First-principles data

the reaction cyclo[C(CH3)(O)CHCCCH]* → CH3C(O)CHCCCH* on Rh(100) by RPBE//rev-vdW-DF2 (remark: not checked against measurements) => ΔE of reaction with adsorbates at infinite separation -0.68 eV